Within r2SCAN with half a core hole, an O atom (neighbours Ga at 1.87 Å (which has 4 O), Zn at 1.99 Å (3 O), Zn at 2.14 Å (4 O), In at 2.17 Å (6 O)) in amorphous InGaZnO_x (In/Ga/Zn molar ratio 1/1/2) (pristine, quenched model 2, 1 eV broadening, energies calibrated against the measured ZnO peak) (remark: such values missed their lab check; a learned potential made the glass) is found to have a X-ray absorption onset E_onset at the O K edge (0.25 Mb criterion) of 532.44 eV, an E_centroid (O K-edge XAS, 528–548 eV) of 538.65 eV, a position of the 1st of 2 absorption peaks at the O K edge of 534.4 eV and an O K-edge XAS peak position (peak 2 of 2) of 537.7 eV.

Within RPBE on rescaled rev-vdW-DF2 geometries, Zn in place of one Si atom 4.5 Å below the Si-terminated IrSi(011) surface (axes b < a < c) (remark: the same calculation in rev-vdW-DF2 missed its lab check on pure metals) is found to have an energy to replace one silicon atom with zinc using the elemental solids as reservoirs of 1.73 eV.

wurtzite Ga₀.₇₅Sc₀.₂₅N doped with 50% Al on the cation sites (zero external stress, single Al₂₄Sc₁₂Ga₁₂N₄₈ SQS cell, lowest-lying free (unconstrained) switching path found, 48-f.u. cell) was studied in HSE06 on r2SCAN+rVV10 geometries (remark: not checked against measurements), where its switching barrier Eb equals 76.8 meV per formula unit.

a C dangling bond (backed by three Si) near the interface of SiO2 on the polar faces of 4H-SiC (0.9 Å into the 4H-SiC from interface 2, the C face, (000-1), of 4H-SiC against SiO2) was studied in HSE06 (remark: one site in one model; this method failed its lab check), where its thermodynamic transition level ε(0/-1) relative to the 4H-SiC valence band maximum equals 1.87 eV.

Within r2SCAN ΔSCF, C on N's site next to Ge on Al's site in wurtzite AlN (P63mc) (charge 0, atom: Al with 3 N at 1.90 to 1.91 Å and 1 C at 1.92 Å, 1.9 Å from the defect) (remark: such values missed their lab check, which had only other elements) is found to have a ΔBE(Al 2p) vs. defect-free bulk of -0.62 eV, an initial-state contribution to the Al 2p core-level shift relative to the perfect crystal of -0.50 eV and a final-state contribution to the Al 2p core-level shift relative to the perfect crystal of -0.12 eV.

Within RPBE//rev-vdW-DF2, the reaction Mo(cyclo[CCHCHCHCHCH])* → Mo* + cyclo[CCHCHCHCHCH]* on Mo(321) precovered with 7.2 C per nm² (lateral cell area: 1.11 nm²) (remark: the surface itself rearranges; the layer rearranges into a higher form than its reference, and a lower one may exist; the barrier may be far too high, as the path may not begin at the reactant's lowest pose) is found to have an ETS − EIS, with the adsorbed reactant as initial state of 0.97 eV and a reverse barrier height, Eb,rev, from products at infinite separation on the surface of 1.24 eV.

The band of the C-O stretch of CO bonded to Mo (the higher in wavenumber of 2 such; one mode per cell) at the reacting site after the step Mo(CO)6 → Mo(CO)5* + CO on hydroxylated m-HfO₂(1̄11) with 2.3 terminal and 2.3 bridging OH groups per nm² (A_cell = 1.3 nm²) was studied in r2SCAN+rVV10 (remark: such values missed their lab check in r2SCAN+rVV10; the product may have lower forms), where its vibrational frequency in the harmonic approximation equals 2131 cm⁻¹ and its ν̃_harm with H replaced by ²H equals 2132 cm⁻¹.

Within PBEsol, Cl at the Cu(111)/TaN(0001) coincidence interface with N-terminated WC-type TaN (one impurity atom per 0.66 nm², near-coincidence match of 4:3 surface cells, in-plane rotation 30°, misfit accommodated by straining TaN -0.6% and -0.6%) (remark: not checked against measurements; an idealized interface, with no sites tried inside the TaN) is found to have a ΔE_seg for the most stable segregation site, bulk Cu substitutional reference (negative = attractive) of -0.21 eV.

Within LAK + defect scattering theory, an Ag-on-Al substitution (AgAl) in NiAl (Pm3̄m) (remark: not checked against measurements) is found to have a specific residual resistivity (dilute limit) of 2.42 μΩ cm per at.%.

the gas-phase dissociative ionization e⁻ + CuCl(N2) → CuCl⁺ + N2 + 2 e⁻ was studied in r2SCAN-D4//ωB97X-D3(BJ) (remark: not checked against measurements), where its thermodynamic energy threshold E_thr at 0 K equals 11.28 eV.

gaseous WCl3 (name: tungsten trichloride) was studied in ωB97M-V//ωB97X-D3(BJ) (remark: not checked against measurements), where its first vertical ionization energy equals 8.54 eV, its E(neutral) − E(anion) with both at the neutral equilibrium geometry equals 1.50 eV, its adiabatic electron affinity Eea equals 1.84 eV and its first VDE of the corresponding monoanion equals 2.60 eV.

the aqueous cleavage of the Si-C bond of Si(OH)3-CH2NH2 (a cluster model of a low-k film, as made or after a plasma) by OH⁻ (3 extra explicit H2O, [etchant] = 1 M, associative pathway) was studied in ωB97M-V/SMD//B3LYP-D4 (remark: this method missed its lab check; the change with temperature is unreliable), where its ΔG‡(80 °C, largest rise from reactants or any earlier minimum) equals 101.1 kJ mol⁻¹ and its log10 of the reaction rate per bond in 1/s from the Eyring equation at 80 °C with 1 M etchant equals -2.1.

An As-on-N substitution next to a Ga-site vacancy (AsN–VGa) in wurtzite GaN (total magnetization (μB): 1 for q = -2, 0 for q = -3) was studied in HSE06 (remark: such energies were too low in their lab check), where its E_abs for electron photoemission to the conduction band from q = -3 (vertical) equals 0.71 eV and its vertical photoluminescence energy for hole capture at charge -3 equals 2.51 eV.

Within ωB97M(2)//PBE0-D3(BJ), the gas-phase reaction Nb(OiPr)5 → NbH(OiPr)4 + Me2CO (remark: not checked against measurements) is found to have an enthalpy of reaction at 298 K of 175.8 kJ mol⁻¹.

the (1̄11) surface of monoclinic ZrO₂, bare at first, after ligand exchange of 6.8 O per nm² at a ratio of 2 Br per O (A = 1.33 nm² per surface cell) was studied in r2SCAN+rVV10 (remark: a rebuilt layer, which a real surface needn't reach), where its initial-state mean Bader charge of the surface zirconium atoms that go on to bond 1 added Br equals 2.66 e, its average Bader charge on surface Zr atoms with 1 added Br, after surface modification equals 2.63 e, its pre-modification average Zr–O back-bond distance (bonds that remain unbroken) at surface Zr sites that bind 1 added Br equals 2.157 Å and its average backbond length to O after the modification for surface Zr bound to 1 of the added Br (intact backbonds only) equals 2.131 Å.

N at the fcc Cu Σ9 (221)[11̄0] symmetric tilt GB (one impurity atom per 0.77 nm²) was studied in r2SCAN (remark: this method missed its lab check), where its lowest segregation energy, referenced to an interstitial site in bulk Cu (negative values favour segregation) equals -0.58 eV.

An N atom (in C6H19HfN4; bonded to 2 C and Hf; one of 2 alike) of the adsorbed product of the step N-Hf(NEtMe)3* + N2H4 → N-Hf(NEtMe)2(NHNH2)* + HNEtMe (earlier: Hf(NEtMe)4 binds at N-H and loses NEtMe as HNEtMe) on NH₂- and NH-covered beta-phase Si₃N₄(0001) (6.0 and 6.0 per nm², respectively) (coverage 0.67 × 10¹⁴ cm⁻²) was studied in r2SCAN+rVV10 (remark: the product may have lower forms), where its minimum bond distance r_min(N–C) equals 1.44 Å, its largest bonded N–C distance equals 1.45 Å, its nitrogen–hafnium bond length equals 2.05 Å and its vertical distance above the highest heavy atom of the adsorbate-free surface equals 3.0 Å.

the gas-phase reaction Zn(acac)2(NH3) → Zn(acac)2 + NH3 (acac: acetylacetonato) was studied in PBE0-D3(BJ), where its Zn-N bond distance to the departing ligand in the reactant complex equals 2.112 Å, its total WMBO to the leaving ligand equals 0.21, its relaxed bond stiffness (inverse compliance) of the bond being cleaved equals 74 N/m, its Bader fragment charge of the leaving ligand before dissociation equals 0.12 e and its De (frozen fragment geometries) equals 100 kJ mol⁻¹.

Within HSE06, Y on Si's site in 3C-SiC (F-43m) (remark: not checked against measurements) is found to have an E_ZPL (electron capture, initial charge 0) of 1.30 eV, a reorganisation energy λ for electron capture by a centre of charge 0 of 0.57 eV, an average vibrational quantum for electron capture by a centre of charge 0 of 76 meV, a lower bound on the Huang–Rhys factor S for electron capture in charge state 0 of 7.6, a classical activation energy for non-radiative electron capture by a centre of charge 0 of 0.23 eV and a peak emission energy Eem for electron capture at charge 0 (if radiative) of 0.73 eV.

A Zn atom (bonded to 5 O; 3.26 Å from the defect) at interstitial H (charge -1; as H on metal; nearest metals Zn at 1.7 Å, In at 1.8 Å, Ga at 2.5 Å, Zn at 3.3 Å and Zn at 3.3 Å) in a-InGaZnO₄ cooled at a rate of 270 × 10¹² K/s was studied in r2SCAN (remark: not checked against measurements; a learned potential made the glass; usually not the lowest form at this charge; without the cell's charged background, about 0.2 eV higher per unit of positive charge; with the core hole its sign may differ), where its Zn 1s BE shift (initial state only) vs. mean Zn BE of the defect-free film equals -0.16 eV and its initial-state ΔBE(Zn 1s) vs. the same atom without the defect equals -0.11 eV.

Within rev-vdW-DF2, RhCp(CO)2 adsorbed on Rh(111) precovered with 5.7 CO per nm² (lateral cell area: 1.57 nm²) is found to have a d_min(Rh_ads-Rh_surf) of 2.61 Å, a shortest adsorbate-to-substrate C–Rh bond distance of 1.93 Å, a longest intra-adsorbate Rh-C bond length of 2.29 Å, a d_max(C-C) within the adsorbate of 1.44 Å and a longest intra-adsorbate C-O bond length of 1.18 Å.

Within r2SCAN, Al-Ti divacancy in Al₂Ti (Cmmm) (with b the longer of the a and b axes) (remark: this method missed its lab check on diffusion in compounds; a lower path may exist; uses lower magnetic states in which it wasn't relaxed) is found to have an activation energy for migration along [100] of 1.54 eV, an activation energy for diffusion along a (formation + migration), stoichiometric crystal at 300 °C of 4.62 eV, an activation energy for a-axis migration, measured from the lowest-lying metastable configuration on the path of 1.09 eV, a migration energy along the b axis of 1.56 eV, a b-axis diffusion activation energy, E_f + Em, stoichiometric crystal at 300 °C of 4.63 eV and an Em along c of 1.78 eV.

Within r2SCAN+rVV10, COS adsorbed on amorphous Al2O3 with 7.2 OH per nm² (coverage 0.90 per nm², intact) (remark: one small patch, and a learned potential made the glass; the surface is metastable, as it has a lower form) is found to have an adsorbate charge state from Bader charge analysis (net charge, electron gain negative) of 0.00 e and a ΔE_vac on adsorption of 0.05 eV.

Within optB88-vdW//rev-vdW-DF2, the adsorbed-state conversion of Ti(NH₃)Br₂ into Ti(HBr)(NH₂)Br on (100)-oriented TiN with nitrogen/titanium surface termination (remark: this method puts whole depositions too far uphill) is found to have a reaction energy at infinite separation of the adsorbed species of 1.38 eV.